DFT results

crystal & space group & case & functional & result \\
\hline
TiMoN & Imma, no. 74 & +0.5% uniaxial strain along [010] & PET-OMAD-S (machine-learned potential) & strain-induced change in total energy 0.295 meV/atom; uniaxial stress (+ tensile, − compressive) 1.604 GPa \\
Zn₂SnO₄ & Pbam, no. 55 & +1% biaxial strain in the (001) plane & PBE & strain-induced change in total energy 1.597 meV/atom; average in-plane normal stress (+ tensile, − compressive) 2.342 GPa \\
rutile RuO₂ & - & +2.4% biaxial strain in the (001) plane & GFN1-xTB (tight binding) & strain-induced change in total energy 12.05 meV/atom; average in-plane normal stress (+ tensile, − compressive) 5.967 GPa \\
Cs₂SnI₆ & Fm3̄m, no. 225 & -2.25% uniaxial strain along [111], other dimensions held & PET-OMat-S (machine-learned potential) & strain-induced change in total energy 1.155 meV/atom; uniaxial stress (+ tensile, − compressive) -0.354 GPa \\
Hf2SnGeO8 & Immm & +2.4% uniaxial strain along [100] & PBEsol & strain-induced change in total energy 6.958 meV/atom; uniaxial stress (+ tensile, − compressive) 8.044 GPa \\
GaAl2N3 & P-3m1 & +3.6% biaxial strain in the (10-10) plane & LDA & strain-induced change in total energy 38.47 meV/atom; average in-plane normal stress (+ tensile, − compressive) 18.72 GPa \\
1T-HfS2 & P-3m1 & -1.2% biaxial strain in the (0001) plane & LDA & strain-induced change in total energy 3.644 meV/atom; average in-plane normal stress (+ tensile, − compressive) -2.239 GPa \\
Al3PN2 & Cmc21 & -1.5% uniaxial strain along [001] & CHGNet 0.3.0 (machine-learned potential) & strain-induced change in total energy 1.072 meV/atom; uniaxial stress (+ tensile, − compressive) -1.712 GPa \\